Simulation summary

gaseous SbCl2(OtBu), name: (tert-butoxo)dichloroantimony / binary-encounter-Bethe (BEB) theory on G0W0 levels//ωB97X-D3(BJ) (remark: not checked against measurements) / total electron-impact ionization cross section Q_ion(100 eV) 23.4 Å² / total electron-impact ionization cross section Q_ion(200 eV) 18.3 Å² / total electron-impact ionization cross section Q_ion(500 eV) 10.6 Å² / total electron-impact ionization cross section Q_ion(1000 eV) 6.37 Å²
gaseous PCl5, name: phosphorus pentachloride / binary-encounter-Bethe (BEB) theory on G0W0 levels//ωB97X-D3(BJ) (remark: not checked against measurements) / total electron-impact ionization cross section Q_ion(100 eV) 19.0 Å² / total electron-impact ionization cross section Q_ion(200 eV) 14.6 Å² / total electron-impact ionization cross section Q_ion(500 eV) 8.30 Å² / total electron-impact ionization cross section Q_ion(1000 eV) 4.96 Å²
gaseous SnF3, name: tin trifluoride / binary-encounter-Bethe (BEB) theory on G0W0 levels//ωB97X-D3(BJ) (remark: not checked against measurements) / total electron-impact ionization cross section Q_ion(100 eV) 6.80 Å² / total electron-impact ionization cross section Q_ion(200 eV) 6.05 Å² / total electron-impact ionization cross section Q_ion(500 eV) 3.92 Å² / total electron-impact ionization cross section Q_ion(1000 eV) 2.47 Å²
gaseous LaCl3(NH3), name: amminetrichlorolanthanum / binary-encounter-Bethe (BEB) theory on G0W0 levels//ωB97X-D3(BJ) (remark: not checked against measurements) / total electron-impact ionization cross section Q_ion(100 eV) 18.5 Å² / total electron-impact ionization cross section Q_ion(200 eV) 14.2 Å² / total electron-impact ionization cross section Q_ion(500 eV) 8.08 Å² / total electron-impact ionization cross section Q_ion(1000 eV) 4.84 Å²
gaseous SnCl(OH), name: chloro(hydroxo)tin / binary-encounter-Bethe (BEB) theory on G0W0 levels//ωB97X-D3(BJ) (remark: not checked against measurements) / total electron-impact ionization cross section Q_ion(100 eV) 9.09 Å² / total electron-impact ionization cross section Q_ion(200 eV) 7.05 Å² / total electron-impact ionization cross section Q_ion(500 eV) 4.06 Å² / total electron-impact ionization cross section Q_ion(1000 eV) 2.44 Å²
gaseous SnF2Br2, name: dibromodifluorotin / binary-encounter-Bethe (BEB) theory on G0W0 levels//ωB97X-D3(BJ) (remark: not checked against measurements) / total electron-impact ionization cross section Q_ion(100 eV) 12.5 Å² / total electron-impact ionization cross section Q_ion(200 eV) 10.1 Å² / total electron-impact ionization cross section Q_ion(500 eV) 5.99 Å² / total electron-impact ionization cross section Q_ion(1000 eV) 3.66 Å²
gaseous HfCl4(CO), name: carbonyltetrachlorohafnium / binary-encounter-Bethe (BEB) theory on G0W0 levels//ωB97X-D3(BJ) (remark: not checked against measurements) / total electron-impact ionization cross section Q_ion(100 eV) 19.3 Å² / total electron-impact ionization cross section Q_ion(200 eV) 15.2 Å² / total electron-impact ionization cross section Q_ion(500 eV) 8.84 Å² / total electron-impact ionization cross section Q_ion(1000 eV) 5.34 Å²
gaseous RuO2F2, name: difluorodioxoruthenium / binary-encounter-Bethe (BEB) theory on G0W0 levels//ωB97X-D3(BJ) (remark: not checked against measurements) / total electron-impact ionization cross section Q_ion(100 eV) 9.61 Å² / total electron-impact ionization cross section Q_ion(200 eV) 8.68 Å² / total electron-impact ionization cross section Q_ion(500 eV) 5.67 Å² / total electron-impact ionization cross section Q_ion(1000 eV) 3.59 Å²
gaseous GaCl3(CO), name: carbonyltrichlorogallium / binary-encounter-Bethe (BEB) theory on G0W0 levels//ωB97X-D3(BJ) (remark: not checked against measurements) / total electron-impact ionization cross section Q_ion(100 eV) 14.7 Å² / total electron-impact ionization cross section Q_ion(200 eV) 11.9 Å² / total electron-impact ionization cross section Q_ion(500 eV) 7.27 Å² / total electron-impact ionization cross section Q_ion(1000 eV) 4.51 Å²
gaseous HfCl3(OEt), name: trichloro(ethoxo)hafnium / binary-encounter-Bethe (BEB) theory on G0W0 levels//ωB97X-D3(BJ) (remark: not checked against measurements) / total electron-impact ionization cross section Q_ion(100 eV) 20.7 Å² / total electron-impact ionization cross section Q_ion(200 eV) 16.3 Å² / total electron-impact ionization cross section Q_ion(500 eV) 9.52 Å² / total electron-impact ionization cross section Q_ion(1000 eV) 5.75 Å²
gaseous PtCl3, name: platinum trichloride / binary-encounter-Bethe (BEB) theory on G0W0 levels//ωB97X-D3(BJ) (remark: not checked against measurements) / total electron-impact ionization cross section Q_ion(100 eV) 15.7 Å² / total electron-impact ionization cross section Q_ion(200 eV) 12.3 Å² / total electron-impact ionization cross section Q_ion(500 eV) 7.21 Å² / total electron-impact ionization cross section Q_ion(1000 eV) 4.36 Å²
gaseous BMe2F, name: fluorodimethylborane / binary-encounter-Bethe (BEB) theory on G0W0 levels//ωB97X-D3(BJ) (remark: not checked against measurements) / total electron-impact ionization cross section Q_ion(100 eV) 8.83 Å² / total electron-impact ionization cross section Q_ion(200 eV) 7.25 Å² / total electron-impact ionization cross section Q_ion(500 eV) 4.37 Å² / total electron-impact ionization cross section Q_ion(1000 eV) 2.68 Å²